First-principles data

RbAlBr3 (P21/c) was studied in r2SCAN, where its average volume per atom equals 37.5 Å^3/atom. bismuth bromide (C2/m) was studied in HSE06+D3, where its magnetic moment per atom equals 0.00 Bohr magnetons per atom. CaAu4Zn2 (I4/mmm) was studied in r²SCAN+rVV10, where its charge-current spin polarization P_j (majority spin positive) equals 0.0 %, its RMS Fermi velocity v_F,rms equals 8.07 10⁵ m/s, its lowest intraband plasma frequency over all polarization directions equals 5.55 eV, its resistivity–mean free path product equals 15.0 10⁻¹⁶ Ω m², its resistivity–mean free path product along the most favorable axis equals 14.8 10⁻¹⁶ Ω m² and its ρλ along the worst axis equals 15.3 10⁻¹⁶ Ω m². K6CdTe4 (P63mc) was studied in r²SCAN+rVV10, where its highest piezoelectric coupling k² for thickness-longitudinal vibration equals 18.7 %, its maximum longitudinal piezoelectric constant e_33 equals 0.46 C m⁻², its highest e31,f of a substrate-clamped film equals 0.57 C m⁻², its maximum piezoelectric energy-harvesting FOM (e31,f)²/(ε_0ε_r) equals 3.9 GPa and its maximum thickness-shear electromechanical coupling coefficient k² equals 23.5 %.